DFT results

- CdGaSbSe in R3m, (11-20) surface, 6.5 Å film: DFT-HSE06 mean distance to the nearest neighbour 2.539 Å, distance between the film's outermost nuclei 4.896 Å, shortest distance between two atoms 2.392 Å
- W3Mo2S6Se4 in Cm, sheet, 2 layers: r²SCAN+D3(BJ) mean distance to the nearest neighbour 2.432 Å, height between the outermost atoms 9.945 Å, mean spacing of the layers 6.370 Å
- DyAl$_2$Si$_2$ (10$\bar{1}$1) surface in P$\bar{3}$m1, d$_{slab}$ = 12.6 Å: DFT-PBEsol (remark: not the ground state) mean distance to the nearest neighbour 2.545 Å, distance between the film's outermost nuclei 10.61 Å, shortest distance between two atoms 2.410 Å
- TiV$_2$N (100) surface in P4/nmm, d$_{slab}$ = 4.5 Å: DFT-r2SCAN mean distance to the nearest neighbour 2.059 Å, distance between the film's outermost nuclei 2.961 Å, shortest distance between two atoms 1.840 Å
- Co$_2$C (110) surface in Pnnm, d$_{slab}$ = 9.1 Å: DFT-PBEsol mean distance to the nearest neighbour 1.858 Å, distance between the film's outermost nuclei 8.257 Å, shortest distance between two atoms 1.821 Å
- Ag$_2$Al$_7$ (11$\bar{2}$0) surface in P$\bar{3}$1m, d$_{slab}$ = 5.1 Å: DFT-r2SCAN mean distance to the nearest neighbour 2.591 Å, distance between the film's outermost nuclei 3.628 Å, shortest distance between two atoms 2.554 Å
- L21 GdAu$_2$In (110) surface, d$_{slab}$ = 9.8 Å: DFT-PBEsol mean distance to the nearest neighbour 2.961 Å, distance between the film's outermost nuclei 7.464 Å, shortest distance between two atoms 2.952 Å
- WCo (10$\bar{1}$0) surface in P6$_3$/mmc, d$_{slab}$ = 4.1 Å: DFT-r2SCAN mean distance to the nearest neighbour 2.388 Å, distance between the film's outermost nuclei 2.754 Å, shortest distance between two atoms 2.257 Å